Simulation summary

formula & system & functional & remark & Hf 4f7/2 binding energy (referenced to the vacuum level of the adsorbate-free surface, calibrated to one measured line) [eV] \\
\hline
monoclinic HfO$_2$(001) after fluorination, with 7.6 F atoms/nm² in bridge sites & surface Hf atom (bonded to 4 O and 2 F, and to Cl of the adsorbate; 1.1 Å below the adsorbate-free surface's top heavy atom) beside intact adsorbed HfCl4, adsorbed at a surface density of 0.95 × 10¹⁴ per cm² & PBEsol ΔSCF on r2SCAN+rVV10 geometries & its lab check passed, but had no case like this; one of several forms of this termination; the surface is metastable, as it has a lower form; its calibration, in a metal, may not carry over; less sure for a transition metal in a compound & 22.57 \\